DFT results

PaCoGe (110) surface [F4̄3m, no. 216], non-spin-polarized | r²SCAN | specific surface energy: 1.61 J/m²
sulfur (112̄0) surface [P3₂21, no. 154] | r2SCAN+rVV10 | specific surface energy: 0.15 J/m²
Sc₃TiTa₂ (001) surface [P4mm, no. 99] | r²SCAN | specific surface energy: 0.99 J/m²
ErHg₂In (111) surface [Fm3̄m, no. 225] | LDA | specific surface energy: 0.74 J/m²
aluminum monosulfide (0001) surface [R3m, no. 160] | r2SCAN+rVV10 | specific surface energy: 0.12 J/m²
LiSrBeSi (100) surface [Cmcm, no. 63] | r2SCAN+rVV10 | specific surface energy: 0.53 J/m²
ZnInN2 [I-42d], (213) surface | r2SCAN+rVV10 | specific surface energy: 0.85 J/m²
Fe5AlSi4 [P4/mmm], (110) surface, no spin | r²SCAN | specific surface energy: 2.30 J/m²
SnTaS2 [P63/mmc], (0001) surface | r²SCAN | specific surface energy: 0.40 J/m²
PtAsP (100) surface [P2₁3, no. 198] | r²SCAN | specific surface energy: 1.39 J/m²
FeRuTe₂Se₂ (102̄) surface [Pm, no. 6], non-spin-polarized | r2SCAN+rVV10 (remark: may be polar) | specific surface energy: 1.19 J/m²
La₂YMg₂ (001) surface [I4/mmm, no. 139] | r²SCAN | specific surface energy: 0.79 J/m²
indium bismuthide (101) surface [P4/mmm, no. 123] | PBEsol | specific surface energy: 0.35 J/m²
CuSi2P3 [Cc], (101) surface | r²SCAN | specific surface energy: 0.93 J/m²
Ca₃YO₄ (0001) surface [R3̄m, no. 166] | r²SCAN | specific surface energy: 0.94 J/m²
TiNiSb₂ (011̄2) surface [P3̄m1, no. 164], non-spin-polarized | PBEsol | specific surface energy: 1.22 J/m²
BaLa2S4 [I-42d], (211) surface | r²SCAN | specific surface energy: 0.69 J/m²
ScSbO₄ (012) surface [Pnc2, no. 30] | r²SCAN | specific surface energy: 1.56 J/m²
Cs2Bi2V2WO12 [C2/c], (110) surface | PBEsol | specific surface energy: 0.29 J/m²
SnTa2O6 [P-31m], (0001) surface | r²SCAN (remark: may be polar) | specific surface energy: 0.84 J/m²
Zn₂BeTe₃ (101) surface [Cc, no. 9] | r²SCAN | specific surface energy: 0.35 J/m²
Cs₂AuH₂I (103) surface [P4/mmm, no. 123] | r2SCAN+rVV10 | specific surface energy: 0.27 J/m²
AlSi₃C₃N (100) surface [Pmm2, no. 25] | r²SCAN (remark: may be polar) | specific surface energy: 3.14 J/m²
Cs2WO3(TeO3) [P213], (100) surface | r²SCAN | specific surface energy: 0.24 J/m²
CaCo4 [I4/mmm], (104) surface | r²SCAN | specific surface energy: 1.65 J/m²
ordered Hf₂In₀.₅Ga₀.₅C (001) surface [Pmma, no. 51] | r²SCAN | specific surface energy: 1.95 J/m²
Sr₃LaTiNb₃O₁₂ (123̄2) surface [R3̄m, no. 166] | r²SCAN | specific surface energy: 1.31 J/m²
MgCuSn [F-43m], (331) surface | r²SCAN | specific surface energy: 1.03 J/m²
SnSeS (112̄0) surface [R3m, no. 160] | r2SCAN+rVV10 | specific surface energy: 0.58 J/m²
PdSbAs (100) surface [P2₁3, no. 198] | r²SCAN | specific surface energy: 0.71 J/m²
Bi₂GaAsTe₆ (011̄2) surface [P3m1, no. 156] | r2SCAN+rVV10 | specific surface energy: 0.39 J/m²
Ti₅Sn₃ (101̄2) surface [P6₃/mcm, no. 193] | r²SCAN | specific surface energy: 1.48 J/m²